- As3Pd2RbZr2 (space group P-4m2): r²SCAN+rVV10 magnetic moment 0.00 μB per atom
- Se2SnSr (space group Cc): optB86b-vdW magnetic moment 0.00 μB per atom
- ScGe (scandium monogermanide) (space group Cmcm): r²SCAN magnetic moment 0.00 μB per atom
- AtCl4 (space group I41/amd): r²SCAN+rVV10 magnetic moment 0.00 μB per atom
- Hg3IrTm4 (space group P4/mmm): r²SCAN (remark: 4f moments left out) magnetic moment 0.00 μB per atom
- AuLuSe2 (space group Pnnm): GGA-PBE magnetic moment 0.00 μB per atom
- Br2Na5PS4 (space group Amm2): r²SCAN+rVV10 magnetic moment 0.00 μB per atom
- Cr2O8RbSrTl (space group R3m): r²SCAN+rVV10 magnetic moment 0.00 μB per atom
- MgOs2Ta (space group Fm-3m): r²SCAN magnetic moment 0.00 μB per atom
- SrAuP (space group Pnma): r²SCAN+rVV10 magnetic moment 0.00 μB per atom
- Ag3I5 (space group C2): r²SCAN+rVV10 magnetic moment 0.00 μB per atom
- delta-niobium nitride: r²SCAN magnetic moment 0.00 μB per atom